Computed values

compound; case; functional; remark; HOMO level, with the atom-side vacuum level as zero [eV]; lowest unoccupied level relative to vacuum on the atom side [eV]
one Li atom on free-standing monolayer 1H-MoS2 with two neighbouring empty S columns; where it lands, in a periodic sheet of 77 atoms; HSE06+rVV10 on r2SCAN+rVV10 geometries; -; -5.66; -4.48
Sn/h-BN free-standing monolayer with a pentagon-heptagon grain boundary, tilt angle 21.8°, homoelemental B-B bonds (one Sn atom); where it lands from above, in a periodic sheet of 96 atoms; HSE06+rVV10 on r2SCAN+rVV10 geometries; the cell has a second, opposite boundary; -4.16; -2.36
single Ti atom on freestanding 1T-ZrS₂ monolayer with two S vacancies at nearest sites on opposite faces; where it lands, in a periodic sheet of 46 atoms; r2SCAN+rVV10; -; -4.77; -4.56
one iridium atom on free-standing monolayer 1H-MoS₂ with one molybdenum vacancy; where it lands, in a periodic sheet of 80 atoms; HSE06+rVV10 on r2SCAN+rVV10 geometries; -; -5.37; -4.59